Calculated properties

* methylated amorphous SiO<sub>2</sub> with 2.8 Si-CH<sub>3</sub>/nm² and 1.4 OH/nm² (model of SiOCH), reaction O-[C3H9Si]* + TiI4 → O-TiI3* + [C3H9Si]I at a full inhibitor layer of (dimethylamino)trimethylsilane (bound by SiMe3(NMe2) + H* → SiC3H9* + C2H7N; 0.7 per nm²), surface cell area 1.45 nm²: r2SCAN+rVV10 (remark: one patch of a glass that a learned potential made; the slab may have a lower form) Si–I distance between the reacting atoms in the transition state 3.02 Å, Ti–O distance between the reacting atoms in the transition state 2.02 Å, Si–O distance between the reacting atoms in the transition state 2.21 Å, Ti–I distance between the reacting atoms in the transition state 2.76 Å